Calculated properties

GeSi2O6 in C2
functional: PBEsol+D3(BJ)
mean electron effective mass: 0.52 m_e

novgorodovaite (CaCH2O3Cl), -1% (001) biaxial strain
functional: DFT-PBEsol
remark: doubtful
mean electron effective mass: 3.14 m_e

InScO3 in #161, under an applied pressure of 20 GPa
functional: DFT-PBEsol
mean electron effective mass: 0.42 m_e

ordered W0.25Mo0.75S0.75Te1.25 in #6, under an applied pressure of 2 GPa
functional: vdW-DF
mean electron effective mass: 0.78 m_e

Hf3Si3N8 in #6
functional: GLLB-SC
mean electron effective mass: 0.59 m_e

ordered Cd0.5Zn0.5Sc2O4 in #216
functional: DFT-PBEsol
mean electron effective mass: 0.38 m_e

Sr2SnS4 in #40, under uniaxial strain of +1% in the [100] direction
functional: DFT-PBEsol
mean electron effective mass: 0.40 m_e

Sc2InAlO6 in R3
functional: DFT-r2SCAN
mean electron effective mass: 0.52 m_e

LuYAl2O6 in #155, +1% (0001) biaxial strain
functional: DFT-PBE
mean electron effective mass: 0.58 m_e

Na2Li2OS in R3m
functional: DFT-PBEsol
mean electron effective mass: 0.38 m_e

MgGe3Zn2O6 in #156, keeping the MgSn3Zn2O6 lattice
functional: rVV10
mean electron effective mass: 0.58 m_e

CdZnS2 in P-4m2, at 4.5 GPa
functional: PBE+D3
mean electron effective mass: 0.15 m_e

NaScF4 in #174, (11-20) plane strained biaxially by +2%, remaining dimensions unchanged
functional: DFT (LDA)
remark: doubtful
mean electron effective mass: 7.59 m_e

MgCdZnO3 in #156
functional: DFT (LDA)
mean electron effective mass: 0.20 m_e

ordered Ba0.5Sr0.5TiO3 in #8, +3% (001) biaxial strain
functional: DFT-PBE
mean electron effective mass: 0.90 m_e

Na2SnBr3I3 in #42
functional: DFT (LDA)
remark: doubtful: it relaxed to a cell whose proportions differ from the given one's by over 8%
mean electron effective mass: 0.27 m_e

Na2O in Fm-3m
functional: DFT-PBEsol
mean electron effective mass: 0.31 m_e

Ba2BiTaO6 in #148, (0001) plane strained biaxially by +2%, remaining dimensions unchanged
functional: DFT-PBEsol
mean electron effective mass: 0.49 m_e

ordered Sn1.5Ge1.5N4 in #6, (001) plane strained biaxially by +2.25%, remaining dimensions unchanged
functional: BLYP
mean electron effective mass: 0.13 m_e

YBa2NbO6 in #123
functional: DFT-PBE
remark: doubtful: the gap is so narrow that the bands may be inverted
mean electron effective mass: 0.49 m_e

ordered Cd0.6Zn0.4S0.6Se0.4 in #160, under uniaxial strain of -3% in the [1-100] direction
functional: DFT (LDA)
mean electron effective mass: 0.10 m_e

ordered PbSe0.125Te0.875 in #12, under uniaxial strain of -1.6% in the [010] direction
functional: DFT-PBE
mean electron effective mass: 0.13 m_e

ordered InSe0.5S0.5 in #187
functional: PBE+D3(BJ)
mean electron effective mass: 0.10 m_e

Pb2SbBr in #156, -0.75% (0001) biaxial strain
functional: DFT-PBE
mean electron effective mass: 0.38 m_e

AlInPAs in R3m
functional: DFT-r2SCAN
mean electron effective mass: 0.11 m_e

Cs4SnS4 in #215
functional: DFT (LDA)
mean electron effective mass: 0.63 m_e

Pb3WO5BrCl in Cmcm, -1% biaxial strain in the (010) plane
functional: DFT-PBE
remark: doubtful
mean electron effective mass: 1.72 m_e

B2Al2N3P in #6
functional: PBE+D3(BJ)
remark: doubtful
mean electron effective mass: 0.47 m_e

Sr2ScNbO6 in #87
functional: LAK
remark: doubtful
mean electron effective mass: 0.83 m_e

MgZnSSe in P3m1, +2.4% biaxial strain in the (0001) plane
functional: DFT-PBEsol
mean electron effective mass: 0.14 m_e

BaMgTe2O7 in #40, under uniaxial strain of +3% in the [100] direction, other dimensions fixed
functional: DFT-r2SCAN
mean electron effective mass: 1.05 m_e

K4TiSe4 in #215
functional: DFT-PBEsol
remark: doubtful
mean electron effective mass: 1.67 m_e